DFT results

With DFT-r2SCAN, we obtain for terbium oxysulfide in P-3m1, No. 164 (for T = 600 K) a lattice thermal conductivity of 7.2 W/(m K), an isotopically pure lattice thermal conductivity of 7.2 W/(m K), a lattice thermal conductivity in 100 nm grains of 4.9 W/(m K), a lattice thermal diffusivity of 3.0 mm²/s, an isochoric heat capacity of 2.38 MJ/(m³ K) and a heat capacity weighted anharmonic linewidth percent of frequency of 2.5.